Mo1 Ru1 Sn4 [P4/nbm, tetragonal] by r2SCAN => mismatch between the occupied Ru d states and those of Pd 0.39 eV